surface reaction RuO2_ads → RuO_ads + O_ads on single-crystal Ru(10-15)
functional: r²SCAN+rVV10//rev-vdW-DF2
remark: the same calculation in rev-vdW-DF2 missed its lab check
activation barrier from the adsorbed reactant: 0.37 eV
energy of the transition state relative to the gas-phase reactant: -6.71 eV

fluorinated MgO(111), with 13.1 bridging F per nm², O atom (bonded to O and 3 Mg of the surface) of adsorbed atomic O, adsorbate coverage of 1.09 per nm²
functional: r²SCAN ΔSCF on r²SCAN+rVV10 geometries
remark: not checked against measurements; a bond of the surface opens
core-level O 1s binding-energy shift (relative to O bonded to 2 H in gaseous H2O): -1.21 eV
initial-state part of the O 1s shift (relative to O bonded to 2 H in gaseous H2O): 1.70 eV
final-state (screening) part of the O 1s shift (relative to O bonded to 2 H in gaseous H2O): -2.91 eV